| crystal | space group | case | functional | remark | upper limit of the stable charge-state range [e] |
|---|---|---|---|---|---|
| InGaZnO4 | No. 10 | defect pair of Li replacing Zn and the F interstitial, ordered mixed crystal | HSE | Li_Zn–F_i(+2) can rearrange into a lower defect; Li_Zn–F_i can rearrange into a lower defect; shallow levels aren't counted | 2 |